DFT results

Calculations on loss of C2H5 from adsorbed Al(C2H5)3, giving Al(C2H5)2* and C2H5*, on Al-terminated Al3Ta(110) already carrying 2.9 N(CH3)2 per nm² (cell cross-section 1.4 nm^2) with harmonic transition-state theory on RPBE//rev-vdW-DF2 (remark: it may split as it lands; the layer rearranges into a higher form than its reference, and a lower one may exist; may be too fast, as any rise to the separated fragments isn't counted; the reactant is unbound in this method, so this means little) yield a log10 of the forward rate constant in s⁻¹ (200 °C) of -3.9, a log10 of the forward rate constant in s⁻¹ (300 °C) of -1.5 and a log10 of the forward rate constant in s⁻¹ (400 °C) of 0.3. With harmonic transition-state theory on RPBE//rev-vdW-DF2, we obtain for the reaction IrCp(CO)2* + O* → Ir(cyclo[CCHCHCHCH])(CO)2* + OH* on Ir(211) precovered with 7.7 O per nm² (cell cross-section 1.82 nm^2) (remark: an adsorbed state may be short-lived; may be too fast, as any rise to the separated fragments isn't counted) a log10 of the forward rate constant in s⁻¹ (200 °C, per site at unit coverages) of 4.2, a log10 of the forward rate constant in s⁻¹ (300 °C, per site at unit coverages) of 5.8 and a log10 of the forward rate constant in s⁻¹ (400 °C, per site at unit coverages) of 6.9. Calculations on Rh(CH2CHCH2)(CO)2_ads → Rh(CO)2_ads + CH2CHCH2_ads on the Rh(111) slab (areal density of preadsorbed CH2CHCH2 = 2.0 nm⁻²) (cell cross-section 1.01 nm^2) with harmonic transition-state theory on optB88-vdW//rev-vdW-DF2 (remark: the same calculation in rev-vdW-DF2 missed its lab check on clean surfaces' barriers; the layer rearranges into a higher form than its reference, and a lower one may exist; DFT didn't follow the whole path; may be too fast, as any rise to the separated fragments isn't counted) yield a log10 of the forward rate constant in s⁻¹ (200 °C) of 1.2, a log10 of the forward rate constant in s⁻¹ (300 °C) of 3.2, a log10 of the forward rate constant in s⁻¹ (400 °C) of 4.5 and a log10 of the reaction probability per collision from the gas (300 °C, if the layer doesn't block it) of 0.0. With harmonic transition-state theory on r2SCAN+rVV10//rev-vdW-DF2, we obtain for the elementary step CH3CCHCCH2* → CH2CCHCCH2* + H* on the Al/Cu-terminated η2-CuAl(001) surface, with cell axes ordered b < c < a (remark: the same calculation in rev-vdW-DF2 missed its lab check on barriers) a log10 of the forward rate constant in s⁻¹ (200 °C) of -0.6, a log10 of the forward rate constant in s⁻¹ (300 °C) of 1.6, a log10 of the forward rate constant in s⁻¹ (400 °C) of 3.2 and a log10 of the backward rate constant in s⁻¹ (300 °C, per site at unit coverages) of 5.8. With harmonic transition-state theory on r2SCAN+rVV10//rev-vdW-DF2, we obtain for the reaction HCHO* → HCO* + H* on Ru(0001) precovered with 1.3 PhEt per nm² (1.59 nm² cell, PhEt: ethylbenzene) (remark: the same calculation in rev-vdW-DF2 missed its lab check on clean surfaces' barriers) a log10 of the forward rate constant in s⁻¹ (200 °C) of 11.1, a log10 of the forward rate constant in s⁻¹ (300 °C) of 11.4 and a log10 of the forward rate constant in s⁻¹ (400 °C) of 11.7. With harmonic transition-state theory on r2SCAN+rVV10//rev-vdW-DF2, we obtain for HI* → H* + I* on Si/Ti-terminated Ti5Si3(0001) (remark: the same calculation in rev-vdW-DF2 missed its lab check on barriers; run without spin, with rev-vdW-DF2's change with spin added; the program warned about an electronic state; the saddle is mainly another motion than the bond's breaking) a log10 of the forward rate constant in s⁻¹ (200 °C) of 12.0, a log10 of the forward rate constant in s⁻¹ (300 °C) of 12.1, a log10 of the forward rate constant in s⁻¹ (400 °C) of 12.2, a log10 of the backward rate constant in s⁻¹ (300 °C, per site at unit coverages) of -19.1 and a log10 of the reaction probability per collision from the gas (300 °C) of 0.0. With harmonic transition-state theory on RPBE//rev-vdW-DF2, we obtain for the reaction COOH* → CO* + OH* on Al-terminated D023-ZrAl3(110) a log10 of the forward rate constant in s⁻¹ (200 °C) of 2.3, a log10 of the forward rate constant in s⁻¹ (300 °C) of 4.2, a log10 of the forward rate constant in s⁻¹ (400 °C) of 5.5 and a log10 of the backward rate constant in s⁻¹ (300 °C, per site at unit coverages) of -3.4. Calculations on Al(CH3CH(CH2)CH3)2* → Al(CH3CH(CH2)CH3)* + CH3CH(CH2)CH3* on Al-terminated NiAl(100) with harmonic transition-state theory on RPBE//rev-vdW-DF2 (remark: the saddle has no imaginary mode on a rigid slab; the barrier may be too low, as DFT didn't follow the whole path) yield a log10 of the forward rate constant in s⁻¹ (200 °C) of 11.6, a log10 of the forward rate constant in s⁻¹ (300 °C) of 11.8, a log10 of the forward rate constant in s⁻¹ (400 °C) of 11.9 and a log10 of the backward rate constant in s⁻¹ (300 °C, per site at unit coverages) of 2.1. Calculations on the elementary step CH3OH* → CH3* + OH* over Mo(110) in the presence of 2.9 preadsorbed (CH3)3CN species per nm² (cell cross-section 1.75 nm^2) with harmonic transition-state theory on optB88-vdW//rev-vdW-DF2 (remark: the same calculation in rev-vdW-DF2 missed its lab check on clean surfaces' barriers; a structure isn't fully relaxed; a lower path, on which other bonds change too, may exist) yield a log10 of the forward rate constant in s⁻¹ (200 °C) of 2.9, a log10 of the forward rate constant in s⁻¹ (300 °C) of 4.8, a log10 of the forward rate constant in s⁻¹ (400 °C) of 6.2, a log10 of the backward rate constant in s⁻¹ (300 °C, per site at unit coverages) of -13.6 and a log10 of the reaction probability per collision from the gas (300 °C, if the layer doesn't block it) of -7.3. Calculations on the cleavage of AlHI* into AlH* and I* on the Al/Cu-terminated (101) surface of θ-phase CuAl2 with harmonic transition-state theory on RPBE//rev-vdW-DF2 yield a log10 of the forward rate constant in s⁻¹ (200 °C) of 8.2, a log10 of the forward rate constant in s⁻¹ (300 °C) of 8.8, a log10 of the forward rate constant in s⁻¹ (400 °C) of 9.3 and a log10 of the backward rate constant in s⁻¹ (300 °C, per site at unit coverages) of 8.1. Calculations on fluorine transfer from adsorbed SiCl3F to the Si-terminated HfSi(210) surface (b < c < a setting) to form adsorbed SiCl3 with harmonic transition-state theory on r2SCAN+rVV10//rev-vdW-DF2 (remark: the same calculation in rev-vdW-DF2 missed its lab check on barriers; the path may rise further; only an estimate, as no saddle converged; further bonds break past the saddle) yield a log10 of the forward rate constant in s⁻¹ (200 °C) of 11.3, a log10 of the forward rate constant in s⁻¹ (300 °C) of 11.4, a log10 of the forward rate constant in s⁻¹ (400 °C) of 11.5, a log10 of the backward rate constant in s⁻¹ (300 °C, per site at unit coverages) of -3.2 and a log10 of the reaction probability per collision from the gas (300 °C) of -0.1. Calculations on the reaction Ti(CH3CH(CH3)O)4* → Ti(CH3CH(CH3)O)3(CH3C(CH3)O)* + H* on Si-terminated C54-TiSi2(111) precovered with 7.7 CH3 per nm² (1.82 nm² cell) with harmonic transition-state theory on optB88-vdW//rev-vdW-DF2 (remark: the same calculation in rev-vdW-DF2 missed its lab check on clean surfaces' barriers; the surface itself rearranges; an adsorbed state may be short-lived; a lower path may have been missed; may be too fast, as any rise to the separated fragments isn't counted) yield a log10 of the forward rate constant in s⁻¹ (200 °C) of -7.9, a log10 of the forward rate constant in s⁻¹ (300 °C) of -4.2 and a log10 of the forward rate constant in s⁻¹ (400 °C) of -1.7. Calculations on dissociation of adsorbed Si2Cl6 into 2 SiCl3* on Si-terminated tetragonal MoSi2(112) precovered with 4.8 Br atoms nm⁻² (cell cross-section 1.24 nm^2) with harmonic transition-state theory on r2SCAN+rVV10//rev-vdW-DF2 (remark: the same calculation in rev-vdW-DF2 missed its lab check on clean surfaces' barriers; the surface itself rearranges; the layer rearranges into a higher form than its reference, and a lower one may exist; the barrier may be too low, as DFT didn't follow the whole path; DFT didn't follow the whole path; may be too fast, as any rise to the separated fragments isn't counted) yield a log10 of the forward rate constant in s⁻¹ (200 °C) of -14.7, a log10 of the forward rate constant in s⁻¹ (300 °C) of -10.0, a log10 of the forward rate constant in s⁻¹ (400 °C) of -6.7 and a log10 of the reaction probability per collision from the gas (300 °C, if the layer doesn't block it) of -23.6. Calculations on CHOH* dissociation into CH* and OH* on the Hf/N-terminated HfN(100) surface with harmonic transition-state theory on RPBE//rev-vdW-DF2 yield a log10 of the forward rate constant in s⁻¹ (200 °C) of 7.0, a log10 of the forward rate constant in s⁻¹ (300 °C) of 7.9, a log10 of the forward rate constant in s⁻¹ (400 °C) of 8.5 and a log10 of the backward rate constant in s⁻¹ (300 °C, per site at unit coverages) of -6.2. Calculations on the reaction Ru(CO)* → Ru* + CO* on Al-terminated RuAl(100) precovered with 16.7 O per nm² (cell cross-section 1.07 nm^2) with harmonic transition-state theory on optB88-vdW//rev-vdW-DF2 (remark: the same calculation in rev-vdW-DF2 missed its lab check on clean surfaces' barriers; the surface itself rearranges; the layer rearranges into a lower form than its reference; the layer has a lower arrangement that the search missed; counts from the reactant's rearranged layer; the top may be too high, as its layer is in a higher form than the reactant's; only an estimate, as no saddle converged; may be too fast, as any rise to the separated fragments isn't counted) yield a log10 of the forward rate constant in s⁻¹ (200 °C) of -2.4, a log10 of the forward rate constant in s⁻¹ (300 °C) of 0.3 and a log10 of the forward rate constant in s⁻¹ (400 °C) of 2.2. With harmonic transition-state theory on RPBE//rev-vdW-DF2, we obtain for Mo(HBr)(NH)Br3* dissociation to Mo(NH)Br3* + HBr* on β-Mo2N(001) (Mo/N termination) a log10 of the forward rate constant in s⁻¹ (200 °C) of 3.1, a log10 of the forward rate constant in s⁻¹ (300 °C) of 4.9 and a log10 of the forward rate constant in s⁻¹ (400 °C) of 6.2.